First-principles data

Mg2Zn5Al2O14H14Br4Cl2F4 (P1) was studied in r2SCAN+rVV10, where its volume per atom equals 12.3 Å^3/atom.
Within r2SCAN+rVV10, Pb4Bi3 (I-43d) is found to have a volume per atom of 32.2 Å^3/atom.